O vacancy near the amorphous Al$_{2}$O$_{3}$/β-Ga$_{2}$O$_{3}$($\bar{2}$01) interface, a-Al$_{2}$O$_{3}$ side of interface 1, d = 1.4 Å | TASK (remark: one site in one model; shallow levels aren't counted; a lower structure may be missing) | stable defect charge with Fermi energy at the valence band top of β-Ga$_{2}$O$_{3}$ 2 e | preferred charge state for Fermi level at CBM (β-Ga$_{2}$O$_{3}$) 0.00 e
O vacancy near the amorphous SiO$_{2}$/β-Ga$_{2}$O$_{3}$($\bar{2}$01) interface, site with 3 Ga nearest neighbours, 3.8 Å into β-Ga$_{2}$O$_{3}$ from interface 2 | r2SCAN (remark: one site in one model; shallow levels aren't counted) | stable defect charge with Fermi energy at the valence band top of β-Ga$_{2}$O$_{3}$ 2 e | preferred charge state for Fermi level at CBM (β-Ga$_{2}$O$_{3}$) 0.00 e